Relaxed structures from a DFT study of interstitial H near the interface of GeO2 on Ge(001)

They can include metastable forms and reference structures, such as a clean host or a free molecule. Learned potentials proposed many of the starting structures, and made any amorphous part.

A periodic cell (Ge124H7O63, charge +1), relaxed in r2SCAN:
194
Lattice="11.3532 0 0 0 11.3532 0 0.4811 -0.3806 28.5721" pbc="T T T"
O 5.773 0.597 0.639
O 8.674 8.445 0.654
O 3.094 2.841 0.797
H 11.264 5.328 0.994
Ge 7.251 1.319 1.347
Ge 7.449 7.318 1.278
Ge 1.998 7.445 1.282
Ge 9.887 9.607 1.286
Ge 1.91 1.629 1.391
Ge 3.816 9.185 1.414
Ge 4.233 4.005 1.48
Ge 10.267 4.318 1.542
Ge 3.03 11.188 2.643
Ge 2.941 5.65 2.721
Ge 8.664 5.658 2.743
Ge 0.196 8.426 2.659
Ge 5.732 8.382 2.711
Ge 8.642 11.194 2.685
Ge 0.198 2.718 2.794
Ge 5.95 2.82 2.753
Ge 4.476 1.289 4.078
Ge 10.07 1.276 4.118
Ge 10.119 7.052 4.141
Ge 7.186 9.834 4.122
Ge 1.533 9.903 4.131
Ge 1.567 4.196 4.18
Ge 7.266 4.259 4.197
Ge 4.431 6.939 4.198
Ge 3.033 2.732 5.514
Ge 8.689 2.755 5.54
Ge 2.98 8.439 5.529
Ge 8.659 8.451 5.538
Ge 0.143 5.602 5.59
Ge 0.118 11.259 5.59
Ge 5.842 11.269 5.582
Ge 5.819 5.572 5.654
Ge 1.576 1.342 6.952
Ge 7.272 1.336 6.988
Ge 4.409 4.119 7.024
Ge 10.094 4.16 6.995
Ge 1.582 7.015 6.991
Ge 7.266 7.031 6.989
Ge 4.405 9.839 6.977
Ge 10.06 9.841 7.014
Ge 2.981 -0.088 8.375
Ge 8.665 -0.081 8.439
Ge 0.174 2.746 8.406
Ge 5.845 2.719 8.429
Ge 2.988 5.575 8.421
Ge 8.665 5.59 8.391
Ge 0.144 8.41 8.412
Ge 5.837 8.432 8.41
Ge 4.393 1.306 9.824
Ge 10.117 1.327 9.845
Ge 7.262 4.176 9.816
Ge 4.431 6.996 9.837
Ge 10.074 6.984 9.838
Ge 1.584 9.835 9.805
Ge 1.574 4.151 9.86
Ge 7.236 9.846 9.861
Ge 11.54 -0.123 11.245
Ge 8.698 2.787 11.226
Ge 3.011 8.436 11.238
Ge 5.772 -0.111 11.263
Ge 3.01 2.725 11.277
Ge 5.833 5.554 11.259
Ge 11.49 5.568 11.261
Ge 8.661 8.406 11.27
Ge 7.2 1.391 12.561
Ge 1.585 7.004 12.623
Ge 1.618 1.257 12.693
Ge 4.418 4.154 12.719
Ge 10.1 4.157 12.725
Ge 7.226 6.975 12.693
Ge 10.126 9.816 12.666
Ge 4.378 9.833 12.751
Ge 8.62 -0.036 13.882
Ge 5.846 2.717 14.131
Ge 11.564 2.678 14.072
Ge 2.958 5.595 14.078
Ge 8.666 5.6 14.134
Ge 5.778 8.365 14.133
Ge 11.583 8.386 14.11
Ge 2.984 -0.118 14.257
Ge 7.308 9.855 15.311
Ge 10.062 1.24 15.371
Ge 1.623 4.103 15.491
Ge 10.172 6.958 15.537
Ge 4.513 1.258 15.647
Ge 7.258 4.158 15.552
Ge 4.271 7.011 15.61
Ge 1.559 9.769 15.723
Ge 9.162 8.931 16.567
Ge 10.886 10.753 16.725
Ge 8.948 2.88 16.784
Ge 3.329 3.02 16.935
Ge 11.346 5.263 16.873
Ge 5.631 5.439 16.873
Ge 6.019 11.12 16.905
O 10.098 4.092 17.331
Ge 2.969 8.399 17.287
O 4.481 4.245 17.54
H 6.914 0.626 17.797
H 0.59 5.656 18.204
O 6.398 6.41 18.159
O 8.415 8.791 18.184
O 8.463 2.149 18.334
O 10.803 0.132 18.358
O 2.546 2.415 18.411
Ge 4.735 9.693 18.423
O 2.114 7.436 18.591
O 3.985 11.009 19.343
O 10.706 7.478 19.362
O 6.734 3.882 19.578
Ge 6.38 7.17 19.736
Ge 9.208 8.363 19.677
O 5.545 8.706 19.671
O 1.119 9.74 19.74
Ge 8.242 3 19.833
Ge 0.983 7.998 19.814
Ge 11.064 10.771 19.92
Ge 2.612 2.886 20.092
O 9.623 3.99 20.207
O 3.841 4.098 20.336
O 7.981 7.404 20.449
O 1.121 3.694 20.486
O 9.71 9.817 20.528
Ge 5.5 4.386 20.734
O 5.615 6.118 20.925
Ge 3.98 0.152 20.999
O 11.453 0.724 20.979
O 2.852 1.475 21.099
O 8.023 1.876 21.16
Ge 10.96 3.87 21.321
O 5.588 0.625 21.496
O 1.295 7.559 21.485
O 3.543 10.162 22.035
Ge 6.577 1.9 22.144
O 10.906 5.406 22.115
O 5.885 3.51 22.21
O 10.676 2.744 22.624
Ge 11.187 1.079 22.664
Ge 0.461 6.71 22.775
O 5.797 8.451 22.973
O 9.993 -0.018 23.257
Ge 4.423 9.485 23.372
O 3.268 2.921 23.497
O 10.509 7.569 23.63
O 1.225 0.969 23.732
O 6.984 1.536 23.794
O 7.744 6.45 23.803
H 3.809 3.63 23.866
O 1.72 6.208 23.894
O 4.684 6.077 24.031
Ge 6.14 7.109 24.058
O 3.258 8.565 24.299
O 5.003 10.79 24.393
Ge 2.062 2.258 24.562
Ge 3.184 6.848 24.617
Ge 9.296 6.776 24.631
Ge 6.561 0.132 24.724
O 7.892 10.343 24.711
Ge 9.503 -0.274 24.921
O 0.953 3.537 24.98
O 9.98 5.253 25.145
O 10.487 9.806 25.575
O 6.021 7.715 25.722
H 9.482 0.987 25.758
O 2.907 1.585 25.946
Ge 11.166 4.314 26.017
O 8.859 7.665 26.099
O 3.083 6.466 26.337
O 6.468 0.746 26.369
O 1.761 10.286 26.352
O 10.171 3.066 26.757
O 0.57 7.791 26.786
Ge 7.318 8.004 26.845
Ge 11.626 9.51 26.834
Ge 2.699 0.23 27.018
Ge 6.844 4.854 27.221
O 0.722 5.138 27.272
Ge 1.695 6.614 27.449
O 4.214 10.843 27.5
Ge 5.954 -0.367 27.606
O 6.993 9.537 27.593
H 4.437 4.58 27.874
O 7.149 6.703 28.132
Ge 9.4 3.085 28.339
O 1.755 0.746 28.4
O 7.947 4.111 28.404
O 5.23 4.448 28.418
O 11.034 9.998 28.409
H 4.743 8.893 28.539
O 8.749 1.457 28.554

A periodic cell (Ge124H7O63, charge +1), relaxed in r2SCAN:
194
Lattice="11.3532 0 0 0 11.3532 0 0.4811 -0.3806 28.5721" pbc="T T T"
H 4.37 9.266 0.048
O 5.006 4.872 0.097
O 5.802 0.559 0.572
O 3.142 2.85 0.834
O 8.599 8.244 0.808
H 11.153 5.423 1.005
Ge 7.238 1.337 1.288
Ge 2.021 7.454 1.269
Ge 9.795 9.491 1.321
Ge 1.941 1.636 1.432
Ge 10.196 4.356 1.529
Ge 3.861 9.175 1.469
Ge 4.221 3.99 1.636
Ge 7.501 7.162 1.742
Ge 0.206 8.405 2.672
Ge 3.056 11.182 2.694
Ge 8.62 11.189 2.662
Ge 0.179 2.747 2.767
Ge 5.972 2.778 2.821
Ge 2.914 5.677 2.78
Ge 5.719 8.379 2.869
Ge 8.775 5.585 3.049
Ge 4.493 1.265 4.148
Ge 10.073 1.266 4.105
Ge 1.547 4.192 4.212
Ge 1.536 9.887 4.158
Ge 7.199 9.866 4.182
Ge 7.269 4.18 4.332
Ge 4.405 6.92 4.297
Ge 10.236 7.053 4.286
Ge 3.032 2.728 5.543
Ge 8.713 2.692 5.617
Ge 2.967 8.433 5.597
Ge 8.685 8.46 5.583
Ge 0.12 11.258 5.6
Ge 5.817 5.549 5.729
Ge 0.21 5.587 5.708
Ge 5.859 11.266 5.661
Ge 1.576 1.335 6.978
Ge 10.107 4.141 7.048
Ge 7.279 7.031 7.026
Ge 4.409 9.832 7.028
Ge 7.29 1.313 7.071
Ge 4.401 4.103 7.082
Ge 1.618 7.01 7.091
Ge 10.076 9.849 7.057
Ge 2.983 -0.087 8.409
Ge 8.674 5.584 8.427
Ge 8.684 -0.098 8.505
Ge 0.188 2.734 8.452
Ge 5.853 2.713 8.479
Ge 3.017 5.567 8.499
Ge 0.15 8.413 8.463
Ge 5.847 8.425 8.453
Ge 1.594 9.839 9.845
Ge 4.397 1.3 9.862
Ge 10.132 1.323 9.895
Ge 1.582 4.143 9.907
Ge 7.268 4.179 9.854
Ge 4.457 6.992 9.894
Ge 10.079 6.982 9.875
Ge 7.245 9.834 9.909
Ge 0.201 -0.124 11.287
Ge 5.778 -0.113 11.297
Ge 3.021 2.721 11.316
Ge 8.707 2.791 11.258
Ge 5.855 5.553 11.309
Ge 11.497 5.568 11.294
Ge 3.023 8.44 11.271
Ge 8.667 8.396 11.31
Ge 7.204 1.398 12.586
Ge 1.591 7.01 12.648
Ge 1.63 1.258 12.73
Ge 4.426 4.155 12.749
Ge 7.241 6.974 12.739
Ge 10.133 9.812 12.692
Ge 10.105 4.162 12.756
Ge 4.386 9.835 12.783
Ge 8.628 -0.033 13.894
Ge 11.572 2.685 14.093
Ge 2.968 5.605 14.095
Ge 11.586 8.386 14.135
Ge 5.854 2.725 14.159
Ge 8.683 5.604 14.174
Ge 5.786 8.368 14.16
Ge 2.995 -0.115 14.287
Ge 7.32 9.862 15.322
Ge 10.067 1.244 15.377
Ge 1.63 4.119 15.499
Ge 7.263 4.169 15.579
Ge 4.277 7.017 15.63
Ge 10.187 6.963 15.577
Ge 4.524 1.264 15.668
Ge 1.559 9.774 15.736
Ge 9.169 8.943 16.583
Ge 10.891 10.764 16.733
Ge 8.952 2.879 16.788
Ge 3.333 3.037 16.928
Ge 11.358 5.26 16.905
Ge 5.64 5.455 16.899
Ge 6.032 11.124 16.912
O 10.111 4.082 17.332
Ge 2.955 8.397 17.288
O 4.49 4.252 17.541
H 6.918 0.617 17.823
H 0.595 5.625 18.247
O 6.38 6.427 18.198
O 8.403 8.816 18.191
O 8.466 2.145 18.333
O 10.81 0.158 18.358
O 2.507 2.478 18.395
Ge 4.709 9.714 18.396
O 2.099 7.425 18.583
O 3.955 11.073 19.254
O 10.681 7.486 19.354
O 6.733 3.887 19.559
Ge 9.198 8.392 19.684
O 5.503 8.735 19.658
O 1.114 9.732 19.699
Ge 8.243 3.006 19.826
Ge 6.359 7.214 19.764
Ge 0.965 7.994 19.804
Ge 11.078 10.784 19.913
Ge 2.603 2.96 20.07
O 9.624 3.998 20.194
O 3.841 4.166 20.309
O 1.121 3.766 20.493
O 7.96 7.463 20.472
O 9.719 9.843 20.527
Ge 5.507 4.398 20.721
Ge 3.957 0.216 20.914
O 11.496 0.726 20.971
O 5.657 6.124 20.963
O 2.853 1.55 21.066
O 8.032 1.888 21.152
Ge 10.95 3.882 21.322
O 5.585 0.665 21.371
O 1.264 7.559 21.475
O 3.472 10.223 21.909
Ge 6.566 1.899 22.108
O 10.871 5.408 22.128
O 5.879 3.511 22.187
O 10.68 2.735 22.608
O 5.664 8.409 22.57
Ge 11.215 1.078 22.655
Ge 0.425 6.723 22.773
O 10.032 -0.036 23.238
Ge 4.4 9.49 23.182
O 3.389 2.812 23.557
O 10.45 7.565 23.609
O 1.249 0.96 23.722
O 6.984 1.511 23.744
O 7.699 6.416 23.688
Ge 6.101 7.154 23.735
H 3.867 3.581 23.892
O 4.662 6.111 23.945
O 1.686 6.249 23.902
O 3.219 8.607 24.126
O 5.002 10.801 24.178
Ge 3.182 6.914 24.541
Ge 6.541 0.091 24.643
Ge 2.095 2.232 24.567
Ge 9.237 6.724 24.579
O 7.898 10.334 24.647
Ge 9.499 -0.284 24.889
O 1.024 3.575 24.88
O 10.015 5.245 25.12
O 5.991 8.191 25.165
O 10.445 9.781 25.575
H 9.475 0.977 25.726
O 2.83 1.545 26.005
Ge 11.241 4.317 25.956
O 8.728 7.616 26.02
O 6.395 0.679 26.291
O 3.105 6.629 26.282
O 1.697 10.221 26.444
Ge 7.088 8.026 26.487
O 10.396 2.999 26.768
O 0.48 7.746 26.855
Ge 11.535 9.463 26.868
Ge 2.651 0.178 27.058
O 0.831 5.115 27.213
O 6.426 6.583 27.268
Ge 1.725 6.631 27.404
O 6.878 9.439 27.493
O 4.175 10.792 27.509
Ge 5.92 10.933 27.548
O 8.09 4.268 27.661
H 4.867 4.71 27.954
Ge 9.399 3.185 28.204
Ge 7.121 5.49 28.434
O 10.855 9.915 28.423
O 1.76 0.7 28.475
O 8.646 1.613 28.495

A periodic cell (Ge124H7O63, charge +1), relaxed in r2SCAN:
194
Lattice="11.3532 0 0 0 11.3532 0 0.4811 -0.3806 28.5721" pbc="T T T"
H 4.418 9.28 0.048
O 5.782 0.572 0.568
O 3.083 2.773 0.795
O 8.586 8.254 0.866
H 11.116 5.453 0.963
H 6.83 5.917 1.111
Ge 2.03 7.443 1.24
Ge 7.208 1.369 1.284
Ge 9.816 9.532 1.302
Ge 1.896 1.604 1.432
Ge 4.215 3.974 1.425
Ge 3.829 9.203 1.435
Ge 10.16 4.385 1.484
Ge 7.574 7.309 1.963
Ge 0.225 8.411 2.641
Ge 8.616 11.218 2.636
Ge 0.147 2.764 2.734
Ge 2.954 5.64 2.687
Ge 3.038 11.188 2.703
Ge 5.908 2.809 2.772
Ge 5.648 8.438 2.894
Ge 8.814 5.573 3.1
Ge 4.496 1.273 4.129
Ge 10.065 1.281 4.092
Ge 1.564 4.202 4.154
Ge 1.536 9.88 4.155
Ge 7.212 9.89 4.176
Ge 7.237 4.167 4.305
Ge 4.385 6.889 4.269
Ge 10.277 7.076 4.293
Ge 3.025 2.731 5.512
Ge 8.699 2.696 5.599
Ge 2.962 8.415 5.583
Ge 8.694 8.466 5.576
Ge 0.119 11.266 5.582
Ge 5.856 -0.073 5.654
Ge 0.244 5.581 5.69
Ge 5.815 5.552 5.712
Ge 1.578 1.342 6.958
Ge 10.109 4.147 7.018
Ge 7.279 7.032 7.008
Ge 4.41 9.825 7.005
Ge 10.079 9.862 7.047
Ge 7.289 1.32 7.066
Ge 4.394 4.105 7.06
Ge 1.623 7.008 7.092
Ge 2.984 -0.087 8.386
Ge 0.185 2.738 8.431
Ge 8.679 5.588 8.405
Ge 5.848 8.427 8.438
Ge 8.683 -0.092 8.497
Ge 5.846 2.719 8.464
Ge 3.022 5.565 8.493
Ge 0.149 8.416 8.451
Ge 4.396 1.299 9.846
Ge 7.27 4.183 9.835
Ge 1.598 9.841 9.829
Ge 10.134 1.328 9.882
Ge 1.58 4.142 9.893
Ge 4.462 6.994 9.883
Ge 10.077 6.984 9.861
Ge 7.244 9.836 9.896
Ge 8.707 2.794 11.244
Ge 0.204 -0.121 11.273
Ge 5.777 -0.112 11.283
Ge 3.019 2.719 11.301
Ge 5.859 5.554 11.296
Ge 11.496 5.57 11.28
Ge 3.025 8.442 11.258
Ge 8.666 8.397 11.297
Ge 7.205 1.399 12.572
Ge 1.592 7.011 12.635
Ge 1.631 1.258 12.719
Ge 4.427 4.155 12.733
Ge 10.105 4.164 12.743
Ge 7.242 6.975 12.727
Ge 10.135 9.813 12.678
Ge 4.387 9.836 12.771
Ge 8.63 -0.033 13.879
Ge 5.853 2.724 14.145
Ge 11.572 2.686 14.08
Ge 2.969 5.604 14.081
Ge 5.785 8.368 14.148
Ge 11.588 8.387 14.123
Ge 8.683 5.606 14.162
Ge 2.995 -0.115 14.277
Ge 7.322 9.862 15.307
Ge 10.067 1.244 15.365
Ge 1.631 4.118 15.487
Ge 7.262 4.169 15.565
Ge 4.275 7.017 15.618
Ge 10.188 6.964 15.565
Ge 4.526 1.263 15.658
Ge 1.56 9.774 15.728
Ge 9.17 8.943 16.57
Ge 10.891 10.765 16.723
Ge 8.949 2.879 16.773
Ge 3.334 3.035 16.92
Ge 11.359 5.26 16.892
Ge 5.639 5.455 16.886
Ge 6.035 11.121 16.9
O 10.105 4.086 17.314
Ge 2.956 8.395 17.284
O 4.49 4.252 17.53
H 6.921 0.615 17.811
H 0.594 5.621 18.236
O 6.379 6.431 18.182
O 8.402 8.819 18.178
O 10.808 0.158 18.347
O 8.46 2.146 18.318
O 2.508 2.476 18.387
Ge 4.716 9.711 18.389
O 2.101 7.424 18.58
O 3.967 11.077 19.241
O 10.682 7.489 19.332
O 6.741 3.895 19.555
Ge 9.199 8.39 19.67
O 5.509 8.734 19.654
O 1.114 9.734 19.686
Ge 8.248 3.007 19.813
Ge 6.362 7.21 19.752
Ge 0.962 7.995 19.796
Ge 11.077 10.783 19.903
Ge 2.608 2.954 20.063
O 9.639 3.987 20.172
O 3.849 4.155 20.302
O 1.132 3.763 20.494
O 7.965 7.454 20.455
O 9.719 9.839 20.516
Ge 5.512 4.398 20.717
Ge 3.971 0.214 20.902
O 5.65 6.126 20.948
O 11.492 0.724 20.964
O 2.859 1.542 21.058
O 8.04 1.891 21.142
Ge 10.954 3.877 21.312
O 5.596 0.667 21.361
O 1.245 7.569 21.472
O 3.504 10.209 21.887
Ge 6.576 1.9 22.101
O 10.864 5.409 22.105
O 5.887 3.511 22.183
Ge 11.209 1.073 22.648
O 10.681 2.733 22.6
O 5.714 8.415 22.622
Ge 0.412 6.72 22.767
O 10.013 -0.031 23.227
Ge 4.417 9.486 23.177
O 3.42 2.745 23.593
O 10.437 7.554 23.612
O 1.243 0.937 23.712
O 6.994 1.505 23.735
O 7.7 6.391 23.716
Ge 6.107 7.138 23.778
H 3.904 3.502 23.945
O 4.656 6.105 23.929
O 1.679 6.243 23.887
O 3.219 8.602 24.09
O 5.007 10.787 24.191
Ge 3.176 6.914 24.521
Ge 6.545 0.093 24.641
Ge 2.094 2.195 24.577
Ge 9.241 6.705 24.596
O 7.891 10.32 24.642
Ge 9.5 -0.314 24.878
O 1.029 3.552 24.852
O 10.043 5.229 25.102
O 5.981 8.095 25.259
O 10.456 9.736 25.524
H 9.493 0.928 25.744
Ge 11.267 4.302 25.942
O 2.765 1.512 26.043
O 8.724 7.559 26.061
O 6.395 0.697 26.282
O 3.096 6.684 26.261
O 1.702 10.154 26.44
Ge 7.11 8.015 26.565
O 10.41 2.991 26.76
Ge 11.522 9.425 26.841
O 11.794 7.706 26.895
Ge 2.633 0.125 27.07
O 0.867 5.088 27.195
Ge 1.738 6.617 27.392
O 8.108 4.315 27.492
O 6.927 9.488 27.481
O 4.181 10.764 27.48
Ge 5.921 10.95 27.539
O 6.451 6.738 27.596
Ge 9.36 3.208 28.149
Ge 6.789 5.167 28.214
O 5.331 4.258 28.443
O 10.783 9.917 28.36
O 1.729 0.569 28.505
O 8.585 1.657 28.469

A periodic cell (Ge124H7O63, charge -1), relaxed in r2SCAN:
194
Lattice="11.3532 0 0 0 11.3532 0 0.4811 -0.3806 28.5721" pbc="T T T"
O 4.852 4.952 0.019
H 4.343 9.306 0.092
O 5.791 0.583 0.579
O 3.121 2.812 0.807
O 8.573 8.244 0.782
H 11.143 5.373 0.99
Ge 7.253 1.365 1.258
Ge 2.026 7.465 1.312
Ge 9.743 9.491 1.323
Ge 4.211 4.072 1.431
Ge 1.973 1.615 1.482
H 7.011 4.267 1.473
Ge 10.143 4.351 1.529
Ge 3.859 9.2 1.522
Ge 7.457 7.094 1.631
Ge 6.229 3.204 2.442
Ge 0.195 8.441 2.666
Ge 8.562 11.179 2.674
Ge 0.154 2.738 2.75
Ge 2.893 5.623 2.754
Ge 5.733 8.329 2.85
Ge 3.123 11.215 2.792
Ge 8.774 5.639 3.057
Ge 4.667 1.41 4.034
Ge 10.05 1.254 4.095
Ge 1.528 4.172 4.211
Ge 7.151 9.842 4.196
Ge 1.539 9.906 4.152
Ge 4.382 6.89 4.268
Ge 10.242 7.083 4.276
Ge 7.307 4.206 4.361
Ge 3.05 2.681 5.484
Ge 8.69 2.663 5.627
Ge 2.955 8.416 5.58
Ge 8.671 8.461 5.58
Ge 0.109 11.257 5.597
Ge 5.793 11.276 5.628
Ge 5.794 5.535 5.724
Ge 0.192 5.581 5.692
Ge 1.573 1.347 6.957
Ge 10.089 4.132 7.036
Ge 7.259 7.023 7.016
Ge 4.398 9.819 7.016
Ge 7.259 1.269 7.06
Ge 4.365 4.081 7.058
Ge 1.605 6.996 7.08
Ge 10.061 9.848 7.054
Ge 2.965 -0.096 8.387
Ge 0.178 2.73 8.44
Ge 8.655 5.575 8.415
Ge 5.83 8.415 8.447
Ge 8.67 -0.105 8.506
Ge 5.835 2.701 8.454
Ge 3.006 5.555 8.488
Ge 11.493 8.406 8.45
Ge 4.382 1.291 9.845
Ge 7.248 4.166 9.838
Ge 1.583 9.834 9.832
Ge 10.121 1.321 9.886
Ge 1.57 4.136 9.899
Ge 4.445 6.981 9.886
Ge 10.064 6.974 9.862
Ge 7.232 9.822 9.903
Ge 8.693 2.787 11.248
Ge 0.191 -0.129 11.278
Ge 5.766 -0.118 11.285
Ge 3.011 2.712 11.306
Ge 5.842 5.542 11.299
Ge 11.484 5.564 11.285
Ge 3.012 8.435 11.261
Ge 8.655 8.387 11.304
Ge 7.193 1.393 12.576
Ge 1.578 7.008 12.64
Ge 1.619 1.252 12.723
Ge 4.415 4.148 12.74
Ge 10.093 4.158 12.746
Ge 7.229 6.963 12.73
Ge 10.123 9.808 12.683
Ge 4.375 9.831 12.773
Ge 8.619 -0.036 13.886
Ge 11.561 2.681 14.086
Ge 2.958 5.601 14.086
Ge 11.577 8.386 14.132
Ge 5.846 2.721 14.15
Ge 8.673 5.599 14.168
Ge 5.777 8.365 14.15
Ge 2.986 -0.12 14.281
Ge 7.314 9.856 15.314
Ge 10.057 1.241 15.375
Ge 1.622 4.114 15.494
Ge 7.256 4.164 15.575
Ge 4.266 7.016 15.622
Ge 10.176 6.96 15.571
Ge 4.519 1.262 15.657
Ge 1.552 9.772 15.737
Ge 9.164 8.942 16.58
Ge 10.884 10.764 16.733
Ge 8.945 2.878 16.789
Ge 3.334 3.034 16.919
Ge 11.353 5.261 16.895
Ge 5.634 5.458 16.887
Ge 6.03 11.126 16.9
O 10.105 4.083 17.331
Ge 2.951 8.396 17.289
O 4.486 4.253 17.537
H 6.915 0.617 17.815
H 0.588 5.634 18.236
O 6.379 6.445 18.177
O 8.406 8.829 18.195
O 8.467 2.155 18.344
O 10.792 0.159 18.36
O 2.522 2.461 18.391
Ge 4.706 9.723 18.387
O 2.104 7.431 18.6
O 3.96 11.089 19.242
O 10.687 7.497 19.356
O 6.745 3.912 19.56
O 5.518 8.753 19.648
Ge 6.359 7.223 19.748
Ge 9.202 8.397 19.687
O 1.109 9.746 19.687
Ge 8.252 3.028 19.832
Ge 0.969 8.008 19.816
Ge 11.074 10.795 19.919
Ge 2.611 2.956 20.062
O 9.634 4.023 20.191
O 3.846 4.162 20.299
O 1.122 3.76 20.457
O 7.962 7.456 20.459
O 9.719 9.846 20.535
Ge 5.508 4.412 20.717
Ge 3.981 0.229 20.905
O 5.628 6.141 20.929
O 11.502 0.736 20.97
O 2.867 1.557 21.072
O 8.048 1.924 21.169
O 5.609 0.717 21.315
Ge 10.967 3.906 21.313
O 1.267 7.601 21.489
O 3.522 10.217 21.878
Ge 6.575 1.924 22.118
O 10.913 5.444 22.088
O 5.887 3.537 22.186
O 10.7 2.758 22.593
O 5.709 8.414 22.594
Ge 11.245 1.104 22.661
Ge 0.447 6.744 22.796
O 10.056 0.005 23.25
Ge 4.439 9.502 23.175
O 3.424 2.816 23.64
O 10.466 7.582 23.61
O 1.296 0.982 23.695
O 7.729 6.441 23.722
O 6.984 1.539 23.751
Ge 6.14 7.197 23.811
O 1.731 6.263 23.887
H 3.938 3.53 24.036
O 4.694 6.163 23.991
O 3.237 8.642 24.104
O 5.035 10.848 24.119
Ge 2.105 2.232 24.621
Ge 9.267 6.751 24.622
Ge 3.202 6.957 24.571
O 7.933 10.37 24.618
Ge 6.566 0.107 24.655
Ge 9.53 -0.263 24.906
O 1.002 3.555 24.884
O 10.086 5.276 25.094
O 6.063 8.266 25.205
O 10.492 9.801 25.555
H 9.507 0.993 25.75
Ge 11.26 4.329 25.993
O 8.772 7.664 26.039
O 2.78 1.521 26.064
O 6.413 0.68 26.297
O 3.095 6.749 26.3
O 1.699 10.185 26.476
Ge 7.126 8.019 26.566
O 10.395 3.033 26.795
O 11.803 7.734 26.904
Ge 11.521 9.453 26.899
Ge 2.655 0.136 27.109
O 0.896 5.12 27.207
O 6.438 6.607 27.291
O 4.207 10.746 27.435
Ge 1.744 6.657 27.45
O 6.945 9.474 27.52
O 8.06 4.303 27.554
Ge 5.942 10.933 27.565
Ge 9.312 3.219 28.189
O 8.67 1.58 28.43
Ge 6.929 5.348 28.442
O 10.793 9.93 28.419
O 1.785 0.586 28.552
